- Be2NiSiSe4 (I-4): r2SCAN cell volume per atom 18.3 Å³ per atom
- orthorhombic KBC5 (Amm2, no. 38): HSE06 cell volume per atom 12.7 Å³ per atom
- cubic Cu12Be3Si4 (I-43d, no. 220): r2SCAN cell volume per atom 11.2 Å³ per atom
- rhombohedral Pb2S3 (R-3m, no. 166): vdW-DF-cx cell volume per atom 24.0 Å³ per atom
- tetragonal HgAs2 (P41212, no. 92): r2SCAN cell volume per atom 27.4 Å³ per atom
- AcZrNbO6 (P21/c): PBE0 cell volume per atom 13.9 Å³ per atom
- tetragonal Pd2AgHg (P4/mmm, no. 123): r2SCAN cell volume per atom 16.8 Å³ per atom
- orthorhombic TiCoB (Pnma, no. 62): r2SCAN cell volume per atom 10.2 Å³ per atom